Calculated properties

In2AlGaPAs3 (space group Pmm2, no. 25) by r2SCAN → energy of mixing from In2Ga2PAs3 and In2Al2PAs3 in the Pmm2 structure 4.568 meV/atom